Computed values

Q: What does HSE06 with spin-orbit coupling give for KTl2BS3 (P21/m)?
A: The theoretical E_g is 1.67 eV.

Q: What does r2SCAN meta-GGA give for UMg16Al12 (I-43m)?
A: The theoretical E_g is 0.00 eV.

Task: estimate the HSE06 hybrid DFT result for trigonal TeSe (P3121).
Answer: theoretical E_g 1.02 eV
As measured, Se0.5Te0.5 (alloy, P3121) has an optical gap of 0.75 eV (approximate, nominal composition, optical absorption).

Q: What does r2SCAN meta-GGA give for orthorhombic Sr2ZnP2 (Ibam)?
A: The theoretical E_g is 1.04 eV.

Task: estimate the r2SCAN meta-GGA result for tetragonal MgCuAs (P4/nmm).
Answer: theoretical E_g 0.12 eV

Q: What does HSE06 hybrid DFT give for triclinic Sr4RhSn11O16 (P1)?
A: The theoretical E_g is 1.58 eV.

Q: What does HSE06 hybrid DFT give for CaLu2ZrN4 (Cmmm)?
A: The theoretical E_g is 1.02 eV.

Q: What does HSE06 hybrid DFT give for scheelite-type SrMoO4?
A: The theoretical E_g is 5.23 eV.